Calculated properties

cubic LaAlO3, uniaxial [001] strain of +3%
functional: GW (G0W0 from PBE)
theoretical band gap: 4.24 eV
experiment: unstrained LaAlO3 (perovskite): band gap = 5.6 eV (d-state bandgap)

GeO2 [P6222, #180], at 6 gigapascals
functional: HSEsol
theoretical band gap: 5.67 eV
experiment: GeO2 (rutile, P42/mnm) at ambient pressure: band gap = 4.6 eV

IrPt2NiSi4 [Pm, #6], +1% biaxial strain in (010), no Poisson relaxation
functional: PBE
theoretical band gap: 0.00 eV

HgBa2CoO4 [P4/mmm], +1.5% uniaxial strain along [100]
functional: HSEsol
theoretical band gap: 0.00 eV